First-principles data

Task: estimate the HSE06 result for Ca on Al's site next to Zn on Al's site in wurtzite AlN (P63mc) (charge +1, spin 3/2, about Cs symmetry, nucleus: Al with 4 N at 1.86 to 1.90 Å, 1.9 Å from the atom with the most spin, mean of 2 alike, the lower in isotropic coupling's size of 2 such) (remark: a state with opposed spins is lower; the ground state is unsure).
Answer: ²⁷Al nuclear quadrupole coupling constant (NQCC) 6.60 MHz, η_EFG 0.56, local spin population from Voronoi analysis -0.004 electrons, net s-electron spin within the atom's projector augmented-wave sphere -0.003 electrons, spin-up minus spin-down p occupation in the atom's PAW sphere -0.006 electrons and d-projected spin magnetization within the atom's PAW sphere 0.004 electrons